Computed values

titanium nitride (+0.8% strain applied along the [111] axis) was studied in DFT (PBEsol), where its N(E) within ~0.2 eV of EF equals 0.408 states/eV per atom, its Fermi velocity averaged over the Fermi surface equals 7.223 10⁵ m/s, its strain energy Es equals 0.731 meV per atom and its applied uniaxial stress (σ > 0 for tension) equals 3.451 GPa.